{"formula": "ZnSnS2", "sg": "P4mm", "case": "in the CdSnS2 lattice", "xc": "optB86b-vdW", "calculated band gap [eV]": 0.00}